First-principles data

| formula | case | method | remark | result |
|---|---|---|---|---|
| clean Cu(111) single-crystal surface | ordered monolayer of the phosphonic acid C6H6F9O3P (R-PO(OH)2 → RPO3H* + ½ H2, R = 1H,1H,2H,2H-perfluorohexyl), surface density 2.6 molecules per nm², 1 in each cell | rev-vdW-DF2 | not checked against measurements | SAM formation energy per molecule vs the unfunctionalized surface and gas-phase precursor (negative if exothermic) -1.34 eV; area-normalized reaction energy with respect to the uncoated substrate and the vapor (negative values favorable) -3.5 eV/nm²; work function of the bare surface 5.08 eV |
| clean Ru(0001) single-crystal surface | ordered monolayer of the amine C6H7N (R-NH2 → RNH2*, R = phenyl), surface density 4.54 molecules per nm², 2 in each cell | BEEF-vdW on rev-vdW-DF2 geometries | not checked against measurements; not every molecule is bonded to the surface | SAM formation energy per molecule vs the unfunctionalized surface and gas-phase precursor (negative if exothermic) -0.66 eV |
| clean Cu₂O(111) surface | ordered monolayer of the phosphonic acid C2H7O3P (R-PO(OH)2 → RPO3H* + H*, R = ethyl, H* on a surface anion), surface density 4.84 molecules per nm², 3 in each cell | BEEF-vdW on rev-vdW-DF2 geometries | not checked against measurements; a non-stoichiometric surface may be more stable; not every molecule is bonded to the surface; protons moved, so the layer isn't quite the equation's product; includes a rearrangement of the surface | SAM formation energy per molecule vs the unfunctionalized surface and gas-phase precursor (negative if exothermic) -1.59 eV |
| bare W(110) | ordered monolayer of the carboxylic acid C13H10O2 (R-COOH → RCOO* + ½ H2, R = biphenyl-4-yl), 4.04 molecules per nm², 2 per cell | rev-vdW-DF2 | not checked against measurements | SAM formation energy per molecule vs the unfunctionalized surface and gas-phase precursor (negative if exothermic) -2.79 eV; area-normalized reaction energy with respect to the uncoated substrate and the vapor (negative values favorable) -11.3 eV/nm²; work function of the bare surface 5.07 eV |
| bare Au(111) | ordered monolayer of the thiol C12H26S (R-SH → RS* + ½ H2, R = dodecyl), 3.92 molecules per nm², 2 per cell | r²SCAN+rVV10 on rev-vdW-DF2 geometries | not checked against measurements; without the metal adatoms that real thiolates bind; without the herringbone reconstruction | SAM formation energy per molecule vs the unfunctionalized surface and gas-phase precursor (negative if exothermic) -1.58 eV |
| OH-terminated α-quartz SiO₂(0001) with 9.7 geminal OH groups per nm² | ordered monolayer of the aminosilane C6H17NSi (O-H* + R-SiMe2(NMe2) → O-SiMe2R* + HNMe2, R = ethyl), surface density 1.95 molecules per nm², 2 in each cell | r²SCAN+rVV10 on rev-vdW-DF2 geometries | not checked against measurements | SAM formation energy per molecule vs the unfunctionalized surface and gas-phase precursor (negative if exothermic) -0.84 eV |
| clean Mo(110) single-crystal surface | ordered monolayer of the amine C10H6F17N (R-NH2 → RNH2*, R = 1H,1H,2H,2H-perfluorodecyl), surface density 3.58 molecules per nm², 1 in each cell | r²SCAN+rVV10 on rev-vdW-DF2 geometries | not checked against measurements | SAM formation energy per molecule vs the unfunctionalized surface and gas-phase precursor (negative if exothermic) -2.02 eV; work function of the bare surface 4.76 eV |
| clean Ta(110) single-crystal surface | ordered monolayer of the thiol C8H18S (R-SH → RS* + ½ H2, R = octyl), surface density 5.21 molecules per nm², 2 in each cell | rev-vdW-DF2 | not checked against measurements | SAM formation energy per molecule vs the unfunctionalized surface and gas-phase precursor (negative if exothermic) -3.18 eV; area-normalized reaction energy with respect to the uncoated substrate and the vapor (negative values favorable) -16.6 eV/nm²; work function of the bare surface 5.02 eV |
| adsorbate-free monoclinic WO₃(001) surface | ordered monolayer of the sulfonic acid C12H26O3S (R-SO3H → RSO3* + H*, R = dodecyl, H* on a surface anion), surface density 3.69 molecules per nm², 2 in each cell | rev-vdW-DF2 | not checked against measurements; protons moved, so the layer isn't quite the equation's product | SAM formation energy per molecule vs the unfunctionalized surface and gas-phase precursor (negative if exothermic) -2.22 eV; area-normalized reaction energy with respect to the uncoated substrate and the vapor (negative values favorable) -8.2 eV/nm² |
| surface-hydroxylated alpha-Al₂O₃(0001) with bridged OH groups at an areal density of 15.3 nm⁻² | ordered monolayer of the silanetriol C4H12O3Si (O-H* + R-Si(OH)3 → O-Si(OH)2R* + H2O, R = butyl), surface density 5.11 molecules per nm², 1 in each cell | r²SCAN+rVV10 on rev-vdW-DF2 geometries | not checked against measurements; the silanes aren't cross-linked | SAM formation energy per molecule vs the unfunctionalized surface and gas-phase precursor (negative if exothermic) -0.31 eV |
| clean Co(0001) single-crystal surface | ordered monolayer of the alkyne C14H26 (R-C≡CH → RCC* + ½ H2, R = dodecyl), surface density 5.44 molecules per nm², 2 in each cell | BEEF-vdW on rev-vdW-DF2 geometries | not checked against measurements | SAM formation energy per molecule vs the unfunctionalized surface and gas-phase precursor (negative if exothermic) -1.87 eV; work function of the bare surface 5.14 eV |
| bare rutile SnO2(110) | ordered monolayer of the thiol C4H10S (R-SH → RS* + H*, R = butyl, H* on a surface anion), surface density 3.11 molecules per nm², 2 in each cell | rev-vdW-DF2 | not checked against measurements; sensitive to the slab's thickness | SAM formation energy per molecule vs the unfunctionalized surface and gas-phase precursor (negative if exothermic) -2.07 eV; area-normalized reaction energy with respect to the uncoated substrate and the vapor (negative values favorable) -6.4 eV/nm² |
| adsorbate-free monoclinic HfO₂(001) surface | ordered monolayer of the phosphonic acid C8H19O3P (R-PO(OH)2 → RPO3H* + H*, R = octyl, H* on a surface anion), surface density 2.53 molecules per nm², 2 in each cell | r²SCAN+rVV10 on rev-vdW-DF2 geometries | not checked against measurements; protons moved, so the layer isn't quite the equation's product; includes a rearrangement of the surface | SAM formation energy per molecule vs the unfunctionalized surface and gas-phase precursor (negative if exothermic) -4.79 eV |
| bare TiN(100) | ordered monolayer of the thiol C6H6S (R-SH → RS* + ½ H2, R = phenyl), 3.74 molecules per nm², 1 per cell | BEEF-vdW on rev-vdW-DF2 geometries | not checked against measurements | SAM formation energy per molecule vs the unfunctionalized surface and gas-phase precursor (negative if exothermic) -1.18 eV; work function of the bare surface 3.15 eV |
| clean Ag(111) single-crystal surface | ordered monolayer of the thiol C8H18S (R-SH → RS* + ½ H2, R = octyl), surface density 4.63 molecules per nm², 1 in each cell | optB88-vdW on rev-vdW-DF2 geometries | not checked against measurements; without the metal adatoms that real thiolates bind | SAM formation energy per molecule vs the unfunctionalized surface and gas-phase precursor (negative if exothermic) -1.60 eV |
| bare anatase TiO2(101) | ordered monolayer of the amine C10H6F17N (R-NH2 → RNH2*, R = 1H,1H,2H,2H-perfluorodecyl), 2.07 molecules per nm², 2 per cell | optB88-vdW on rev-vdW-DF2 geometries | not checked against measurements | SAM formation energy per molecule vs the unfunctionalized surface and gas-phase precursor (negative if exothermic) -2.51 eV |
| adsorbate-free monoclinic ZrO₂(-111) surface | ordered monolayer of the carboxylic acid C9H18O2 (R-COOH → RCOO* + H*, R = octyl, H* on a surface anion), surface density 4.51 molecules per nm², 2 in each cell | optB88-vdW on rev-vdW-DF2 geometries | not checked against measurements | SAM formation energy per molecule vs the unfunctionalized surface and gas-phase precursor (negative if exothermic) -2.88 eV |
| (2×1)-reconstructed Si(100) surface with each dimer atom capped by a single H | ordered monolayer of the alkyne C8H6 (Si-H* + R-C≡CH → Si-CH=CHR*, R = phenyl), surface density 3.38 molecules per nm², 2 in each cell | rev-vdW-DF2 | not checked against measurements | SAM formation energy per molecule vs the unfunctionalized surface and gas-phase precursor (negative if exothermic) -2.43 eV; area-normalized reaction energy with respect to the uncoated substrate and the vapor (negative values favorable) -8.2 eV/nm² |